Simulation summary

| crystal | system | method | remark | energy of mixing from Ti2SSe3 and Ti2STe3 as such sheets [meV/atom] |
|---|---|---|---|---|
| Ti4S2Te5Se | sheet | HSEsol | doubtful: it includes the strain energy of another functional's geometry | -5.726 |
| Ti2STe2Se | sheet | GGA-PBE | doubtful: the cell and its end members may not have kept one structure | -4.672 |